Computed values

compound	symmetry	case	functional	remark	result
Mg2Sn5	P4/mbm	(100) surface, 15.6 Å film	HSE06	-	work function φ 3.9 eV
SrYCuSe3	No. 63	substitutional lead on the copper site (PbCu), sublattice concentration 1/6	r²SCAN	-	ΔE_sub 3.1 eV
GeSi2	No. 141	(110) surface plane, 5.5 Å slab, dangling bonds saturated with H	WC	doubtful: the cells may differ in a second way, such as a distortion that only some of them made, so their differences needn't come from the stated change	electron affinity (EA) 3.4 eV
ScIn2AlN4	I-4	-	PBEsol	-	directionally averaged hole effective mass (harmonic mean) 3.544 m0; Hill shear modulus 58.35 GPa; isotropic Young's modulus in the Voigt–Reuss–Hill (VRH) scheme 155.3 GPa; elastic modulus C11 194.9 GPa; elastic modulus C12 130.5 GPa
YHf4Co5	P4/mmm	-	r²SCAN	-	ΔEf -0.4 eV atom⁻¹
Zr10Ga3Bi3	No. 189	neutral vacant zirconium site (VZr) (next to 2 Bi, 3 Ga and 10 Zr), supercell size: 32 atoms	HSE03	-	N(E) within ~0.4 eV of EF 0.525 states/eV per atom
ScAl2Si2	No. 164	-	r²SCAN	-	cell parameter a 4.118 angstrom; unit-cell parameter c 6.279 angstrom; crystallographic density Dx 2.792 g/cm³; average nearest-neighbor distance 2.542 angstrom; minimum distance between any two atoms 2.468 angstrom
Hf3In	No. 194	-	HSE06	-	calculated band gap 0.0 eV
Sc4Cu2GaAl	No. 166	neutral vacant scandium site (VSc) (14-fold site), 32-atom supercell, referenced to the pure elements	HSE06	doubtful: it includes the strain energy of another functional's geometry	defect formation energy 2.5 eV
IrZn8	I4/mmm	(100) surface, 12.2 Å film	HISS	-	calculated band gap 0.0 eV
GaAl3P2As2	No. 156	neutral aluminum antisite on the phosphorus site (AlP) (next to 4 Al), supercell size: 32 atoms	r²SCAN	-	mean outward relaxation of the nearest neighbours around the defect 0.160 angstrom; displacement d_max of the most displaced host atom 0.185 angstrom
Sc2Pd2Ga	No. 71	-	PBEsol+D3(BJ)+SOC	-	N(E) within ~0.2 eV of EF 0.677 states/eV per atom
BaCu2HfSe4	No. 23	(100) surface plane, film 12.6 angstroms in thickness	PBEsol	-	IP 5.2 eV
LiMnSb	P4/nmm	neutral Mn-on-Sb antisite, 24-atom cell	r²SCAN	doubtful: the moment doesn't fit the electron count, so bands are partly filled on this k-mesh	total spin magnetic moment of the cell 4.222 μB; maximum site-projected spin moment 4.352 μB
NiCu	-	(001) film, about 8 Å thick ({10-11} on the underlying hexagonal axes)	PBEsol	-	cell parameter a 2.472 angstrom; b lattice parameter 9.103 angstrom; average nearest-neighbor distance 2.394 angstrom; separation of the outermost nuclei along the surface normal 6.959 angstrom
Mn2Ni9Sb	No. 123	substitutional silicon on the antimony site (SiSb), sublattice concentration 1/4	r²SCAN	doubtful	ΔE_sub -1.1 eV
TiPd2	I4/mmm	-	BEEF-vdW	-	calculated band gap 0.0 eV
Bi2Sb2Se3Te3	-	substitutional sulfur on the selenium site (SSe) (3-fold site) in a sheet, sublattice concentration 1/6	PBEsol+D3	doubtful	IP 5.5 eV
Y2AuAg3	No. 99	(110) surface plane, film 10.4 angstroms in thickness	r2SCAN+SOC	-	work function φ 3.6 eV
Mg3La3Au2In	No. 189	(10-10) surface plane, film 6.5 angstroms in thickness	r²SCAN	-	average nearest-neighbor distance 2.915 angstrom; slab thickness between the outermost nuclei 5.382 angstrom; minimum distance between any two atoms 2.804 angstrom
CoTi2Si2	No. 127	neutral cobalt antisite on the silicon site (CoSi), 30-atom supercell, referenced to the pure elements	r2SCAN+rVV10	-	defect formation energy 2.2 eV
SrAuP	No. 36	-	PBEsol	-	ΔEf -0.8 eV atom⁻¹
HgGaTeI	P3m1	-	r2SCAN+rVV10	-	ΔEf -0.4 eV atom⁻¹
Sn2HfSiO6	R3	sheet, 1 layer	LDA	-	IP 5.8 eV